Computed values

According to EAM (force field), AuCu6 [R-3m] has a GH of 25.37 GPa, an E_Hill of 71.25 GPa, an elastic constant C11 of 157.9 GPa, an elastic constant C12 of 100.1 GPa, an elastic constant C13 of 95.15 GPa and an elastic constant C33 of 236.0 GPa. According to DFT (PBEsol), MgSnN2 [R3m] has a GH of 54.36 GPa, an E_Hill of 142.0 GPa, an elastic constant C11 of 225.1 GPa, an elastic constant C12 of 89.92 GPa, an elastic constant C13 of 60.40 GPa and an elastic constant C33 of 230.5 GPa. According to PET-OMat-S (machine-learned potential), tetragonal CCa₂Na₄S₂ [P4/mmm] has a GH of 14.85 GPa, an E_Hill of 37.95 GPa, an elastic constant C11 of 69.38 GPa, an elastic constant C12 of 24.28 GPa, an elastic constant C13 of 15.09 GPa and an elastic constant C33 of 31.73 GPa. At the MACE-MPA-0 (machine-learned potential) level, cubic caesium hafnium iodide (Cs₂HfI₆) [Fm3̄m] shows a GH of 3.19 GPa, an E_Hill of 8.19 GPa, an elastic constant C11 of 8.84 GPa, an elastic constant C12 of 5.06 GPa and an elastic constant C44 of 4.53 GPa. At the MACE-MPA-0 (machine-learned potential) level, rock-salt YP [Fm-3m] shows a GH of 62.24 GPa, an E_Hill of 152.8 GPa, an elastic constant C11 of 215.3 GPa, an elastic constant C12 of 32.48 GPa and an elastic constant C44 of 47.90 GPa. At the MACE-MPA-0 (machine-learned potential) level, monoclinic ordered Nb₀.₂₅Ta₀.₇₅O₂ [C2/m] shows a GH of 74.20 GPa, an E_Hill of 201.3 GPa, a Voigt-Reuss-Hill Poisson ratio ν_VRH of 0.356, a longitudinal acoustic velocity (polycrystalline average) of 6.155 km s⁻¹, a transverse sound velocity vt of the polycrystalline aggregate of 2.910 km s⁻¹ and an elastic Debye temperature θD of 425.1 K. At the MACE-MPA-0 (machine-learned potential) level, tetragonal CuNiRu [I4mm] shows a GH of 81.81 GPa, an E_Hill of 215.0 GPa, an elastic constant C11 of 291.6 GPa, an elastic constant C12 of 131.7 GPa, an elastic constant C13 of 158.9 GPa and an elastic constant C33 of 254.9 GPa. According to DFT (PBEsol), tetragonal Al₂BaTe₄ [I422] has a GH of 15.79 GPa, an E_Hill of 39.37 GPa, an elastic constant C11 of 38.44 GPa, an elastic constant C12 of 16.63 GPa and an elastic constant C13 of 16.24 GPa. According to PET-OMat-S+D3(BJ) (machine-learned potential), hexagonal ordered In₀.₅Ga₀.₅S [P6̄m2] has a GH of 18.01 GPa, an E_Hill of 45.48 GPa, an elastic constant C11 of 87.56 GPa, an elastic constant C12 of 26.69 GPa, an elastic constant C13 of 11.25 GPa and an elastic constant C33 of 40.24 GPa. At the r2SCAN meta-GGA level, hexagonal tungsten(VI) oxide [P6/mmm] shows a GH of 121.8 GPa, an E_Hill of 302.4 GPa, an elastic constant C11 of 405.1 GPa, an elastic constant C12 of 97.16 GPa, an elastic constant C13 of 38.71 GPa and an elastic constant C33 of 609.5 GPa. At the MACE-MPA-0 (machine-learned potential) level, tetragonal Nb₄SiW [P4/mcc] shows a GH of 53.70 GPa, an E_Hill of 146.0 GPa, an elastic constant C11 of 225.1 GPa, an elastic constant C12 of 131.4 GPa, an elastic constant C13 of 156.2 GPa and an elastic constant C33 of 221.1 GPa. According to PET-OMat-S (machine-learned potential), orthorhombic Ni₃Pd₅ [Cmm2] has a GH of 53.26 GPa, an E_Hill of 144.9 GPa, a Voigt-Reuss-Hill Poisson ratio ν_VRH of 0.360, a longitudinal acoustic velocity (polycrystalline average) of 4.782 km s⁻¹, a transverse sound velocity vt of the polycrystalline aggregate of 2.233 km s⁻¹ and an elastic Debye temperature θD of 312.4 K. At the optB88-vdW level, epsilon-indium monoselenide shows a GH of 13.18 GPa, an E_Hill of 33.76 GPa, an elastic constant C11 of 59.78 GPa, an elastic constant C12 of 20.67 GPa, an elastic constant C13 of 13.17 GPa and an elastic constant C33 of 31.34 GPa. According to PET-OMat-S (machine-learned potential), orthorhombic CoNbNiRu [Pmmm] has a GH of 111.7 GPa, an E_Hill of 285.7 GPa, a Voigt-Reuss-Hill Poisson ratio ν_VRH of 0.279, a longitudinal acoustic velocity (polycrystalline average) of 6.093 km s⁻¹, a transverse sound velocity vt of the polycrystalline aggregate of 3.374 km s⁻¹ and an elastic Debye temperature θD of 473.7 K. At the SevenNet-0 (machine-learned potential) level, tetragonal In₄La₃Sc [I4mm] shows a GH of 10.38 GPa, an E_Hill of 29.03 GPa, an elastic constant C11 of 58.96 GPa, an elastic constant C12 of 37.91 GPa, an elastic constant C13 of 43.11 GPa and an elastic constant C33 of 63.35 GPa. According to SevenNet-0 (machine-learned potential), trigonal Sb₂SiZn [P3m1] has a GH of 8.98 GPa, an E_Hill of 25.43 GPa, an elastic constant C11 of 60.69 GPa, an elastic constant C12 of 45.69 GPa, an elastic constant C13 of 39.67 GPa and an elastic constant C33 of 84.53 GPa. At the r2SCAN+rVV10 level, cubic lanthanum oxyfluoride (LaOF) [F4̄3m] shows a GH of 54.84 GPa, an E_Hill of 144.6 GPa, an energy difference ΔE with respect to the R3̄m phase of 45.46 meV per atom, a Voigt-Reuss-Hill Poisson ratio ν_VRH of 0.318 and a longitudinal acoustic velocity (polycrystalline average) of 5.774 km s⁻¹. At the SevenNet-l3i5 (machine-learned potential) level, monoclinic C₅NbSi₅Sn [Pm] shows a GH of 53.25 GPa and an E_Hill of 137.9 GPa. According to DFT-LDA, rhombohedral BiF₄K [R3̄m] has a GH of 25.05 GPa, an E_Hill of 65.59 GPa, an elastic constant C11 of 116.2 GPa, an elastic constant C12 of 57.90 GPa and an elastic constant C13 of 35.62 GPa. According to PET-MAD-S 1.6 (machine-learned potential), wurtzite indium(III) arsenide [P6₃mc] has a GH of 26.85 GPa, an E_Hill of 69.51 GPa, an E − EZB of 4.02 meV per atom, a Voigt-Reuss-Hill Poisson ratio ν_VRH of 0.294, a Vickers hardness predicted by an empirical model of 4.055 GPa and a longitudinal acoustic velocity (polycrystalline average) of 4.076 km s⁻¹. In the lab, InAs (F-43m) shows a shear modulus of 28 GPa, a Young's modulus of 76 GPa (polycrystal), a Poisson's ratio of 0.28 (polycrystal), a Knoop hardness of 330 kgf/mm² (298 K) and a longitudinal speed of sound of 4.28 km/s. At the SevenNet-l3i5 (machine-learned potential) level, rhombohedral AuCd₂Ge₂Pt [R3̄m] shows a GH of 7.36 GPa, an E_Hill of 21.12 GPa, an elastic constant C11 of 75.18 GPa, an elastic constant C12 of 62.41 GPa, an elastic constant C13 of 45.33 GPa and an elastic constant C33 of 53.23 GPa. At the SevenNet-l3i5 (machine-learned potential) level, Al2PAs [Ima2] shows a GH of 35.59 GPa, an E_Hill of 92.72 GPa, an ω_max(Γ) of the simulation cell of 399.8 cm^-1 and a relative energy E_rel (reference: P4̄m2 ordering) of 0.755 meV per atom. According to PET-MAD-S 1.6 (machine-learned potential), monoclinic Ir₃O₈W [C2/m] has a GH of 102.7 GPa and an E_Hill of 268.7 GPa. At the PET-OMat-S (machine-learned potential) level, B1 scandium monosulfide shows a GH of 39.90 GPa, an E_Hill of 105.3 GPa, an elastic constant C11 of 219.9 GPa, an elastic constant C12 of 36.07 GPa, an elastic constant C44 of 21.03 GPa and a Voigt-Reuss-Hill Poisson ratio ν_VRH of 0.320.